DFT results

crystal	space group	theory	transport spin polarization for the optimal current direction [%]	maximum altermagnetic spin splitting [eV]	average AM spin splitting [eV]	energy of the lowest non-altermagnetic order relative to the lowest altermagnetic order [meV per magnetic atom]
monoclinic CuCrO(PO$_{4}$)	C2/c	r²SCAN	0.0	0.00	0.000	-5.0